Calculated properties

Calculations on CH3CH(CH3)OH adsorbed on Ru(0001) precovered with 3.1 Me-amd per nm² (1.59 nm² cell, Me-amd: N,N'-dimethylacetamidinate) with rev-vdW-DF2 (remark: this method missed its lab check on clean surfaces; the clean surface's cell may differ in width; it binds differently on the clean surface) yield a change in adsorption energy from the clean surface (positive if weaker) of 0.52 eV. Calculations on the combined attack of H3PO4(aq) and H3O⁺(aq) that cleaves the Si–N bond in silicon nitride modeled as the cluster Si(NHSiH3)2(NH2)-NH2 (microsolvated by 3 additional H2O, c(preassociated etchant) = 1 mol/L, associative path) with r2SCAN-D4/SMD//B3LYP-D4 (remark: this method missed its lab check; ωB97M-V's Si-N barriers are far below those from measured etch rates) yield a Gibbs energy barrier at 25 °C (largest rise from the reactants or any minimum reached first) of 26.4 kJ/mol and a log10 of the Eyring rate per bond in s⁻¹ (25 °C, 1 mol/L of preassociated etchant) of 8.2. Calculations on Nb_Mg in ordered Mg0.125Zn0.875Se (space group #216) (ordered alloy) with DD-RSH-CAM yield a distance from the Nb atom to its nearest neighbour, Se (charge +3) of 2.39 Å, a displacement of the Nb atom from the lattice site (charge +3) of 0.02 Å, a distance from the Nb atom to its nearest neighbour, Se (charge +2) of 2.45 Å, a displacement of the Nb atom from the lattice site (charge +2) of 0.03 Å, a distance from the Nb atom to its nearest neighbour, Se (charge +1) of 2.52 Å and a displacement of the Nb atom from the lattice site (charge +1) of 0.02 Å. With r2SCAN on HSE06 geometries, we obtain for Ca_Y in cubic Y2O3 (space group #206) (charge 0, spin 1/2, on the Y site with 6 O at a mean 2.28 Å, about C1 symmetry, nucleus: O with 4 Y at 2.22 to 2.37 Å, 2.99 Å from the atom with the most spin) (remark: a lower, rearranged state exists; in a test radical the isotropic part was over 25% off the all-electron value) an isotropic ¹⁷O hyperfine coupling a of -9.14 MHz and an axial ¹⁷O hyperfine coupling b (A∥ = a + 2b) of -9.63 MHz. Calculations on interstitial O near the interface of Al2O3 on Al0.25Ga0.75N(0001) (0.9 Å into the amorphous Al2O3 from interface 1, the Ga face, (0001), of Al0.25Ga0.75N against Al2O3, bonded to 3 Al at charge +1, bonded to 3 Al at charge -2) with HSE06 (remark: one site in one model; the defect moves or rebonds away from this site) yield a net spin moment (charge state 0) of 0.00 μB, a length of the O atom's shortest bond, to Al (charge state 0) of 1.784 Å and an intrinsic atomic orbital (IAO) charge of the O atom (charge state 0) of -0.87 e. Calculations on a short-circuited ZrN(111)/Ga0.67Sc0.33N(0001)/ZrN(111) capacitor with a wurtzite film and Zr-terminated electrodes (8 cation planes thick, ordered alloy with zigzag chains of the rarer cation, rock-salt ZrN strained to fit the film, single domain, at the interface that the polarization points toward) with r2SCAN+rVV10 (remark: not checked against measurements; an interface reacted) yield an areal density of contacts from the film's N to the electrode's Zr of 31.7 per nm², a shortest length of contacts from the film's N to the electrode's Zr of 2.15 Å, a mean length of contacts from the film's N to the electrode's Zr of 2.16 Å, an areal density of contacts from the film's Ga to the electrode's Zr of 14.1 per nm², a shortest length of contacts from the film's Ga to the electrode's Zr of 3.29 Å and a mean length of contacts from the film's Ga to the electrode's Zr of 3.44 Å. Calculations on an O atom (of a hydroxyl; neighbours In at 2.18 Å (which has 5 O), In at 2.18 Å (6 O); H at 0.968 Å; 0.97 Å from the defect) at interstitial H (charge -1; as a hydroxyl; nearest metals In at 2.5 Å, In at 2.6 Å, In at 2.7 Å, Ga at 2.8 Å and Ga at 3.1 Å) in amorphous In-Ga oxide (In:Ga = 2:1) with LAK ΔSCF on r2SCAN geometries (remark: a learned potential made the glass; metals trap two of the electrons, and in HSE06 such forms are almost never as stable as charge +1; includes a lasting rearrangement of the glass; without the cell's charged background, about 0.2 eV higher per unit of positive charge) yield a core-level O 1s binding-energy shift (relative to its element's mean in the defect-free film) of 1.59 eV. With HSE06, we obtain for Sb_Si–C_i in Si (μ_tot(q = +1) = 0 μB, μ_tot(q = 0) = 1 μB) (remark: such barriers missed their lab check, and real ones can be far lower) a Marcus capture barrier (hole capture at charge 0) of 0.47 eV. Calculations on one Kr atom in Zr2Al2O7 in the amorphous state (at rest in the deepest energy well of a single cell, centered 1.58 Å from the closest atom of the undisturbed matrix, with a closest contact of 2.58 Å between Kr and O) with r2SCAN+rVV10 (remark: a learned potential made the glass; bonds of the glass change) yield a harmonic wavenumber of the guest with the glass held still (highest mode) of 190 cm-1, a harmonic wavenumber of the guest with the glass held still (2nd highest mode) of 140 cm-1 and a harmonic wavenumber of the guest with the glass held still (3rd highest mode) of 120 cm-1. Calculations on V_La in rhombohedral LaAlO3 (μ_tot(q = 0) = 3 μB, μ_tot(q = -1) = 2 μB) with DD-r2SCAN (remark: the spin is unsure; from an extrapolated curve; such values missed their lab check) yield a relaxation energy (charge 0, from the geometry of charge -1) of 1.08 eV and a Huang Rhys factor (charge 0, from the geometry of charge -1) of 30. Calculations on Co_La in hexagonal La2O3 (N↑ − N↓ equivalent to 3 μB at q = -1 and 2 μB at q = -2, higher-lying local minimum at q = -1) with HISS (remark: it has rearranged away from the named sites; the carrier changes its orbital on the way; such barriers missed their lab check, and real ones can be far lower) yield a Marcus capture barrier (electron capture at charge -1) of 0.02 eV. With ωB97X-D3(BJ), we obtain for the homogeneous gas-phase protolytic reaction between Al(C2H5)3 and CH3SH producing Al(C2H5)2(CH3S) and C2H6 a Al-S distance (new bond in the first product) of 2.18 Å, a Al-S Mayer bond order (new bond in the first product) of 1.21, a Hirshfeld charge on the Al in the first product of 0.51 e, a H-C distance (new bond in the second product) of 1.10 Å and a H-C Mayer bond order (new bond in the second product) of 0.98. Calculations on Y-doped antipolar orthorhombic Pbca Hf0.5Zr0.5O2 with 12.5% Y on the cation sites and 3.12% charge-compensating O vacancies on the O sites (lattice-matched to the polar phase's (111) plane under -2% biaxial strain, own minimum-energy orientation, cation disorder from a single Hf14Zr14Y4O62 SQS) with HSE06 on r2SCAN+rVV10 geometries (remark: not checked against measurements) yield a calculated band gap (counting any defect levels) of 5.47 eV. With PBEsol on r2SCAN+rVV10 geometries, we obtain for a vacuum-separated HfO2 (210) slab containing 3 cation planes and constructed from the antipolar orthorhombic structure (space group Pbca) (clean slab, indexed to a 10.0 × 5.2 × 5.0 Å bulk cell) (remark: not checked against measurements; it may have no barrier to the lower form; only metastable) a magnitude of the difference between its faces' vacuum levels of 0.26 eV. Calculations on an O atom (bonded to 4 In; 3.85 Å from the defect) at an O vacancy (charge 0; the missing O was bonded to 2 In and 2 Zn; nearest metals In at 1.6 Å, Zn at 1.9 Å, In at 2.2 Å, Zn at 2.7 Å and In at 3.8 Å) in amorphous indium-zinc oxide (5:1 In:Zn) with r2SCAN (remark: not checked against measurements; a learned potential made the glass; it may ionize in a larger cell; with the core hole its sign may differ) yield an initial-state O 1s binding-energy shift (relative to its element's mean in the defect-free film) of 0.16 eV and an initial-state O 1s binding-energy shift (relative to the same atom without the defect) of 0.08 eV. Calculations on the step SiHCl3* → SiCl3* + H* on Si-precovered CsCl-type RuSi(110) (Ru/Si termination, 14.4 Si nm⁻²) (0.97 nm² surface supercell) with optB88-vdW//rev-vdW-DF2 (remark: the same calculation in rev-vdW-DF2 missed its lab check on clean surfaces' barriers; the clean surface's value is doubtful; it binds differently on the clean surface) yield an energy of the transition state less that on the clean surface, both relative to the gas of 0.70 eV. With r2SCAN, we obtain for a Ga atom (bonded to 4 O; 3.37 Å from the defect) at an O vacancy holding one H (charge +1; as H on metal; the missing O was bonded to 2 In and 1 Ga; nearest metals Ga at 1.8 Å, In at 2.1 Å, In at 2.6 Å, In at 3.2 Å and In at 3.7 Å) in amorphous In-Ga-Zn oxide (In:Ga:Zn = 3:1:1) (remark: such values missed their lab check; a learned potential made the glass) a quadrupole coupling C_Q of ⁷¹Ga of -15.9 MHz and a field-gradient asymmetry η of 0.80. With collision-limit rate theory on ωB97M-V//ωB97X-D3(BJ), we obtain for the vapor-phase ligand metathesis of HfH3I with AlH3 giving HfH4 and AlH2I (remark: not checked against measurements; no saddle was found, and the real rate may be far lower; the pair may be trapped as a complex) a log10 of an upper bound on the reaction probability per collision (100 °C, high-pressure limit) of -7.3, a log10 of an upper bound on the reaction probability per collision (200 °C, high-pressure limit) of -5.8, a log10 of an upper bound on the reaction probability per collision (300 °C, high-pressure limit) of -4.9 and a log10 of an upper bound on the reaction probability per collision (400 °C, high-pressure limit) of -4.2. Calculations on N trapped at a vacancy of Al in NbAl3 (space group I4/mmm) (the lowest of the inequivalent Al sites, N next to 3 Al and 2 Nb, including the vacancy's formation, N taken from NH3 with release of H2, removed Al referred to the pure element) with RPBE on rescaled r2SCAN geometries (remark: not checked against measurements) yield a solution energy (without zero-point energy) of 2.74 eV and a solution energy (with zero-point energy from r2SCAN) of 2.33 eV. Calculations on (CH3)3CNH2(ads) → (CH3)3CNH(ads) + H(ads) on Mo(110) at an O precoverage of 10.7 nm⁻² (1.12 nm² surface supercell) with harmonic transition-state theory on r2SCAN+rVV10//rev-vdW-DF2 (remark: the same calculation in rev-vdW-DF2 missed its lab check on clean surfaces' barriers; the layer has a lower arrangement that the search missed; the barrier may be too high, as the path starts above the reactants' lowest state; the layer rearranges into a higher form than its reference, and a lower one may exist; may be too fast, as any rise to the separated fragments isn't counted) yield a log10 of the forward rate constant in s⁻¹ (200 °C) of 0.0, a log10 of the forward rate constant in s⁻¹ (300 °C) of 2.2 and a log10 of the forward rate constant in s⁻¹ (400 °C) of 3.9. With HISS, we obtain for W_Al in Al1 N1 (μ_tot(q = +3) = 0 μB, μ_tot(q = +2) = 1 μB) (remark: such values missed their lab check) an emission width at 0 K (electron capture at charge +3) of 0.55 eV and an emission width at 0 K (hole capture at charge +2) of 0.56 eV. Calculations on the gas-phase dissociative ionization e⁻ + VH(NHMe)3 → VH(NHMe)2⁺ + NHMe + 2 e⁻ with CCSD(T)//ωB97X-D3(BJ) (remark: not checked against measurements; some of this molecule's thresholds have a large triples correction) yield a thermochemical threshold energy at 0 K of 10.14 eV. Calculations on H2(ads) → 2 H(ads) on Al-terminated Al3Ti(110), Cl precoverage 11.4 nm⁻² (1.4 nm² surface supercell) with r2SCAN+rVV10//rev-vdW-DF2 (remark: the same calculation in rev-vdW-DF2 missed its lab check on clean surfaces' barriers; the surface itself rearranges; an adsorbed state may be short-lived; the layer has a lower arrangement that the search missed; the barrier may be far too high, as the path may not begin at the reactant's lowest pose; may include a further rebuilding of the surface; a lower path may have been missed; DFT didn't follow the whole path) yield an activation barrier from the adsorbed reactant of 0.70 eV. With RPBE, we obtain for manganese substituted for titanium at the (131) twin boundary in C54-structured TiSi2 (one solute per 0.73 nm² of boundary, lattice parameters ordered a < b < c) (remark: not checked against measurements) a Rice-Wang change in the work of separation per solute atom (negative if embrittling) (solute left where the cleavage finds it) of -0.26 eV. With ωB97M-V//ωB97X-D3(BJ), we obtain for the gas-phase ligand exchange via proton transfer AlH(CH3)2 + HN(CH3)2 → Al(N(CH3)2)(CH3)2 + H2 a reaction enthalpy at 298 K of -86.6 kJ/mol, a Gibbs energy of reaction at 100 °C and 1 bar of -64.8 kJ/mol, a Gibbs energy of reaction at 200 °C and 1 bar of -59.4 kJ/mol, a Gibbs energy of reaction at 300 °C and 1 bar of -54.2 kJ/mol and a Gibbs energy of reaction at 400 °C and 1 bar of -49.3 kJ/mol. With r2SCAN, we obtain for cation-codoped polar orthorhombic HfO2 containing Ba (6.25% of cation sites) and Ta (12.5% of cation sites) (stress-free, Hf26Ta4Ba2O64 SQS supercell, one configuration) a mean static permittivity (at fixed strain) of 25.2, a static permittivity along the long axis a (at fixed strain) of 22.3, a static permittivity along b (at fixed strain) of 28.0 and a static permittivity along the polar axis c (at fixed strain) of 25.4. With HSE06 on r2SCAN geometries, we obtain for a Zn atom (bonded to 4 O; to 5 O without the defect; 3.69 Å from the defect) at an O vacancy with one H 3.0 Å away (charge -1; as H on metal; the missing O was bonded to 1 In and 3 Zn; the metals nearest to the vacant site are Zn at 1.4 Å, Zn at 1.5 Å, In at 2.1 Å, Zn at 2.5 Å and Zn at 3.2 Å) in amorphous indium-zinc oxide (1:3 In:Zn) (remark: such values missed their lab check; a learned potential made the glass; it may ionize in a larger cell; metals trap two of the electrons, and in HSE06 such forms are almost never as stable as charge +1) a quadrupole coupling C_Q of ⁶⁷Zn of 33.0 MHz. Calculations on the wet chemical oxidation of the Ge-Si bond in SiGe (cluster model Ge(SiH3)(OH)2-SiH3) by aqueous H2O2 (6 extra explicit H2O, [etchant] = 1 M, multistep oxidation pathway) with PBE0-D3(BJ)/SMD//B3LYP-D4 (remark: this method missed its lab check; the change with temperature is unreliable; ωB97M-V's barriers for Ge and SiGe are far above those from measured etch rates) yield a log10 of the Eyring rate per bond in s⁻¹ (80 °C, 1 mol/L of etchant) of 0.1. With binary-encounter-Bethe (BEB) theory on Hartree-Fock orbitals with an ωB97M-V threshold, we obtain for gaseous Mg(NH2) (name: amidomagnesium) (remark: this method missed its lab check) a peak total electron-impact ionization cross section of 6.31 Å². With r2SCAN on HSE06 geometries, we obtain for Ge_Si–Mg_Si in alpha-quartz SiO2 (charge -1, spin 1/2, about C1 symmetry, nucleus: Si with 4 O at 1.61 to 1.62 Å, 5.78 Å from the atom with the most spin) (remark: HSE06, which gave the structure, may spread the hole too far; the isotropic part lacks core polarization) an isotropic ²⁹Si hyperfine coupling a of 1.47 MHz and an axial ²⁹Si hyperfine coupling b (A∥ = a + 2b) of -0.24 MHz. With LAK on r2SCAN geometries, we obtain for an O atom (bonded to 3 Zn; 3.53 Å from the defect) at an O vacancy (charge +2; the missing O was bonded to 1 Ga and 3 Zn; nearest metals Zn at 2.3 Å, Zn at 2.8 Å, Zn at 3.3 Å, Zn at 3.3 Å and Zn at 3.6 Å) in amorphous gallium-zinc oxide (1:2 Ga:Zn) (remark: such values missed their lab check; a learned potential made the glass; includes a lasting rearrangement of the glass) a quadrupole coupling C_Q of ¹⁷O of 5.29 MHz. Calculations on gaseous GeCl3(hfac) (name: trichloro(hexafluoroacetylacetonato)germane) with ωB97X-D3(BJ) yield a shortest Ge-Cl distance (center to ligand) of 2.092 Å, a longest Ge-Cl distance (center to ligand) of 2.104 Å, a shortest Ge-O distance (center to ligand) of 1.784 Å, a longest Ge-O distance (center to ligand) of 2.901 Å, a smallest Cl-Ge-Cl angle of 108 degrees and a largest Cl-Ge-Cl angle of 116 degrees.